{"compound": "TaNbAsP", "space_group": "Pc", "system": "(010) surface, 4.8 Å film", "method": "DFT (PBE)", "E_surf [J/m²]": 1.64}
{"compound": "O1 S1 Sr2 (11-20) surface", "space_group": "No. 166", "system": "thickness t = 5.9 Å", "method": "DFT (PBE)", "E_surf [J/m²]": 0.89}
{"compound": "PtTe2", "space_group": "P-3m1", "system": "(10-10) surface, 10.5 Å film", "method": "DFT (PBE)", "remark": "doubtful: it includes the strain energy of another functional's geometry", "E_surf [J/m²]": 0.43}
{"compound": "In", "space_group": "P63/mmc", "system": "(0001) surface, 13.8 Å film", "method": "r²SCAN+rVV10", "E_surf [J/m²]": 0.53, "observed": "In (I4/mmm): mean surface energy 0.63 J/m² (generally measured just below the melting point)"}
{"compound": "Co1 Cu1 (10-10) surface", "space_group": "No. 164", "system": "thickness t = 4.3 Å", "method": "DFT (PBEsol)", "E_surf [J/m²]": 2.16}
{"compound": "B2 Ga1 N3 (100) surface", "space_group": "No. 44", "system": "thickness t = 4.1 Å", "method": "rSCAN", "remark": "doubtful: it includes the strain energy of another functional's geometry", "E_surf [J/m²]": 2.04}
{"compound": "ordered GaP0.25As0.75 (010) surface", "space_group": "No. 8", "system": "thickness t = 4.0 Å", "method": "MS2", "remark": "doubtful: it includes the strain energy of another functional's geometry", "E_surf [J/m²]": 0.59}
{"compound": "SiC (silicon carbide)", "space_group": "No. 12", "system": "(100) facet, thickness t = 19.9 Å", "method": "PET-OMat-S (machine-learned potential)", "E_surf [J/m²]": 1.41, "observed": "SiC (phase not stated): mean surface energy 2.8 J/m² (ceramic)"}
{"compound": "Ag1 K1 S4 Sb2 (100) surface", "space_group": "No. 5", "system": "thickness t = 10.2 Å", "method": "DFT (PBEsol)", "E_surf [J/m²]": 0.15}
{"compound": "Fe2 Ga1 N3 (010) surface", "space_group": "No. 44", "system": "thickness t = 9.4 Å", "method": "PET-OMat-S (machine-learned potential)", "E_surf [J/m²]": 1.52}
{"compound": "GeSi2C2Sn", "space_group": "P3m1", "system": "(11-20) surface, 5.2 Å film", "method": "DFT (PBEsol)", "E_surf [J/m²]": 1.10}
{"compound": "monoclinic sodium nickel oxide (100) surface", "system": "thickness t = 10.1 Å", "method": "optB88-vdW", "remark": "doubtful: it includes the strain energy of another functional's geometry", "E_surf [J/m²]": 1.26}
{"compound": "monoclinic gallium(III) sulfide (010) surface", "space_group": "No. 9", "system": "thickness t = 12.8 Å", "method": "DFT-LDA", "remark": "doubtful: it includes the strain energy of another functional's geometry", "E_surf [J/m²]": 0.64}
{"compound": "Nb1 O4 Ti1 (010) surface", "space_group": "No. 65", "system": "thickness t = 6.8 Å", "method": "PBE+U", "remark": "doubtful: it includes the strain energy of another functional's geometry", "E_surf [J/m²]": 0.68}
{"compound": "rock-salt LaSb", "space_group": "Fm-3m", "system": "(001) surface, 6.5 Å film", "method": "MACE-MPA-0 (machine-learned potential)", "E_surf [J/m²]": 0.47}
{"compound": "ZrTiCS", "space_group": "R3m", "system": "(11-20) surface, 8.4 Å film", "method": "DFT (PBE)", "E_surf [J/m²]": 1.95}
{"compound": "Ga1 Ti2 (10-10) surface", "space_group": "No. 194", "system": "thickness t = 7.8 Å", "method": "DFT (PBEsol)", "E_surf [J/m²]": 2.34}
{"compound": "Hf1 N3 Zr2 (001) surface", "space_group": "No. 71", "system": "thickness t = 4.9 Å", "method": "DFT (PBE)", "E_surf [J/m²]": 2.59}
{"compound": "As1 Bi1 Ga1 In1 (11-20) surface", "space_group": "No. 160", "system": "thickness t = 8.8 Å", "method": "DFT (PBEsol)", "E_surf [J/m²]": 0.44}
{"compound": "galena (lead(II) sulfide)", "system": "(001) facet, thickness t = 14.8 Å", "method": "PET-OMat-S (machine-learned potential)", "E_surf [J/m²]": 0.20}
{"compound": "cubic dititanium carbide (001) surface", "system": "thickness t = 6.4 Å", "method": "PET-OMat-S (machine-learned potential)", "E_surf [J/m²]": 1.80}
{"compound": "hexagonal close-packed palladium (0001) surface", "system": "thickness t = 18.5 Å", "method": "MEAM (force field)", "E_surf [J/m²]": 1.38, "observed": "Pd (fcc, Fm-3m): mean surface energy 2.1 J/m²"}
{"compound": "GaBAsSb", "space_group": "R3m", "system": "(11-20) surface, 3.8 Å film", "method": "DFT (PBEsol)", "E_surf [J/m²]": 0.65}
{"compound": "C1 N5 Ta6 (010) surface", "space_group": "No. 38", "system": "thickness t = 9.1 Å", "method": "RPBE", "remark": "doubtful: it includes the strain energy of another functional's geometry", "E_surf [J/m²]": 3.09}
{"compound": "Ge2SiN4", "space_group": "P21/m", "system": "(010) surface, 4.6 Å film", "method": "MACE-MPA-0+D3(BJ) (machine-learned potential)", "E_surf [J/m²]": 2.28}
{"compound": "Cu2 Ga1 Sr1 (11-20) surface", "space_group": "No. 166", "system": "thickness t = 8.4 Å", "method": "PBE+D4", "remark": "doubtful: it includes the strain energy of another functional's geometry", "E_surf [J/m²]": 1.14}
{"compound": "ordered Sc0.5In0.5N (100) surface", "space_group": "No. 12", "system": "thickness t = 9.7 Å", "method": "DFT (PBEsol)", "E_surf [J/m²]": 2.14}
{"compound": "InCl (indium(I) chloride)", "space_group": "No. 63", "system": "(001) facet, thickness t = 6.7 Å", "method": "rSCAN", "remark": "doubtful: it includes the strain energy of another functional's geometry", "E_surf [J/m²]": 0.15}
{"compound": "B20 PtAl (001) surface", "system": "thickness t = 9.7 Å", "method": "PET-OMat-S (machine-learned potential)", "E_surf [J/m²]": 1.38}
{"compound": "La1 Sb1 Te1 (100) surface", "space_group": "No. 129", "system": "thickness t = 11.1 Å", "method": "DFT-LDA", "remark": "doubtful: it includes the strain energy of another functional's geometry", "E_surf [J/m²]": 1.00}
{"compound": "LiRh", "space_group": "P-6m2", "system": "(11-20) surface, 7.9 Å film", "method": "DFT (PBEsol)", "E_surf [J/m²]": 1.72}
{"compound": "Bi1 Cu1 O1 Te1 (100) surface", "space_group": "No. 129", "system": "thickness t = 6.1 Å", "method": "PET-OMAD-S (machine-learned potential)", "E_surf [J/m²]": 0.50}